We ran LDA on r2SCAN+rVV10 geometries on a free-standing Hf0.5Zr0.5O2 slab (parent phase: tetragonal P42/nmc, orientation: (110), cation layers: 6) (3.6 × 3.6 × 5.2 Å cell setting, Hf/Zr ordered in alternate layers, 1 O removed per 26 Å² of each surface and 2 Cl added per atom removed) (remark: not checked against measurements; the film left that phase as it relaxed, and what it became depends on the search) and found that its excess energy normalised to surface area, averaged over both sides, taking the crystal and free HCl and H2O at 0 K as zero is 0.819 J/m^2, its excess energy over the bulk monoclinic (P21/c) polymorph and free HCl and H2O molecules at 0 K is 308.0 meV per cation, its energy of the exchange reaction between the bare film and HCl, evolving H2O, per O replaced by 2 Cl (negative if exothermic) is -2.242 eV and its absolute vacuum-level difference between the two surfaces is 0.00 eV.